DFT results

r²SCAN on HSE06 geometries predicts that the aluminum-aluminum pair (AlSi–AlSi) in sinoite (Si$_2$N$_2$O) (charge 0, spin 1, about C1 symmetry, nucleus: Al with 1 O at 1.68 Å and 3 N at 1.79 to 1.89 Å, part of the defect, 1.86 Å from the atom with the most spin) (remark: the isotropic part lacks core polarization) has a ²⁷Al isotropic hyperfine coupling constant of -23.5 MHz and a ²⁷Al dipolar hyperfine coupling b (A$_∥$ = a$_{iso}$ + 2b) of -0.34 MHz.
r²SCAN+rVV10//rev-vdW-DF2 gives Pt(CH$_3$)$_2$(CO)$_2$ adsorbate on the Si-terminated (011) surface of PtSi (axis setting b < a < c) precovered with 15.8 Si atoms per nm² (in-plane cell area 1.58 nm²) (remark: the same calculation in rev-vdW-DF2 missed its lab check on clean surfaces; the surface itself rearranges; it may split as it lands; the search may have missed a lower arrangement of the layer) a change in adsorbate binding energy from the clean surface (positive = weakened, negative = strengthened) of 0.48 eV.
ωB97M-V//ωB97X-D3(BJ) predicts that gaseous Co2(CO)8 (name: dicobalt octacarbonyl) (remark: not checked against measurements; the double hybrid and the other functionals disagree; spin-contaminated) has an EA_adiab of 2.01 eV.
r²SCAN predicts that a titanium vacancy defect (VTi) in rutile TiO$_2$ [#136] (overall spin moment 1 μB when the defect charge is -1, 0 μB when it is -2, metastable arrangement when it is -2) (remark: one charge is never the lowest (negative U); depends on the cell's size; such barriers missed their lab check, and real ones can be far lower) has a classical electron capture barrier at charge -1 from the configuration coordinate diagram of 0.00 eV.
PBE0-D3(BJ)/SMD//B3LYP-D4 predicts that aqueous-phase silicon–oxygen bond scission by H$_2$F$_3$⁻ in silicon oxynitride modeled as the Si(NH$_2$)$_2$(OH)-OSiH$_3$ cluster (3 additional explicit water molecules, 1 M etchant, associative mechanism) (remark: this method missed its lab check) has a Gibbs energy ΔG at 25 °C of the third intermediate (an adduct) referenced to infinitely separated reactants of -81.4 kJ mol⁻¹, a G(TS4) − G(separated reactants) for Si-O cleavage at 25 °C of 5.6 kJ mol⁻¹ and a product-complex free energy at 25 °C, referenced to the free reactants of -59.8 kJ mol⁻¹.
harmonic transition-state theory on r²SCAN+rVV10//rev-vdW-DF2 gives HCOOH* → COOH* + H* on Cp-precovered Ir(211) (1.6 Cp/nm²) (in-plane cell area 1.82 nm²) (remark: the same calculation in rev-vdW-DF2 missed its lab check on clean surfaces' barriers) a base-10 logarithm of the forward reaction rate constant in s⁻¹ at 200 °C of 11.7, a base-10 logarithm of the forward reaction rate constant in s⁻¹ at 300 °C of 11.9, a base-10 logarithm of the forward reaction rate constant in s⁻¹ at 400 °C of 12.0 and a log₁₀(k_−1/s⁻¹), reverse step, per site with θ = 1 for each reacting adsorbate, T = 300 °C of 0.4.
optB88-vdW//rev-vdW-DF2 gives the reaction Si3H8* → SiH3SiH2* + SiH3* on Si-terminated TaSi2(10-12) precovered with 7.9 CH3 per nm² (1.53 nm² cell) (remark: the same calculation in rev-vdW-DF2 missed its lab check on clean surfaces' barriers; the surface itself rearranges; the layer rearranges into a lower form than its reference; an adsorbed state may be short-lived; it may split as it lands; the layer has a lower arrangement that the search missed; counts from the reactant's rearranged layer; the top may be too high, as its layer is in a higher form than the reactant's; further bonds break past the saddle) a barrier height from the adsorbed reactant to the transition state of 1.31 eV.
TASK predicts that Al_Si near the Si$_3$N$_4$/Al$_{0.25}$Ga$_{0.75}$N polar-face interfaces (a-Si$_3$N$_4$, 1.7 Å from interface 1 on metal-polar Al$_{0.25}$Ga$_{0.75}$N(0001), site with 4 N neighbours) (remark: one site in one model; shallow levels aren't counted) has an equilibrium charge state with E$_F$ = E$_{VBM}$ of Al$_{0.25}$Ga$_{0.75}$N of 0.00 e and a q(E$_F$ = E$_{CBM}$), Al$_{0.25}$Ga$_{0.75}$N of -1 e.
r²SCAN gives near-interfacial V_O defect with one S atom added, a-ZrO$_2$ on a-Al$_2$O$_3$ (depth in a-Al$_2$O$_3$ = 0.1 Å, relative to interface 1) (remark: one site in one model; the same calculation in HSE06 missed its lab check) a thermodynamic transition level ε(+2/0) relative to the valence band maximum of amorphous ZrO$_2$ of 1.42 eV.
r²SCAN on HSE06 geometries predicts that the carbon-niobium pair (CO–NbHf) in baddeleyite-type HfO$_2$ (charge +2, spin 1/2, on the O site with 3 Hf at a mean 2.08 Å, about C1 symmetry, nucleus: O with 3 Hf at 2.05 to 2.11 Å, 2.8 Å from the atom with the most spin) has an e²qQ/h for ¹⁷O of -0.65 MHz and a net spin within the atom's Voronoi cell of 0.019 electrons.
r²SCAN on HSE06 geometries gives Si on Zr's site next to Si on Zr's site in monoclinic ZrO2 [P21/c] (charge +1, spin 1/2, about C1 symmetry, nucleus: Zr with 7 O at 2.05 to 2.26 Å, 2.21 Å from the atom with the most spin) (remark: the isotropic part lacks core polarization; in a test radical the isotropic part was over 25% off the all-electron value) a Zr-91 spin-dipolar hyperfine constant A$_{dip}$ (A∥ = A$_{iso}$ + 2A_dip) of 0.69 MHz.
r²SCAN predicts that Cd migration by the vacancy mechanism in TiSi2 [Fddd] (on Si's site, paired with a vacancy of Si, axes a < b < c) (remark: not checked against measurements) has a solute–vacancy binding enthalpy at 0 K (positive when the pair is bound) of 0.58 eV.